r²SCAN run on TaNbCrFe in P4mm finished: site moments (Ta) = -0.28 μB, site moments (Nb) = -0.33 μB, site moments (Cr) = 0.45 μB, site moments (Fe) = 1.68 μB
r²SCAN+U run on Na6Mn2V4O15 in P2/c finished: energy above hull = 7 meV/atom, density = 3.31 g/cm³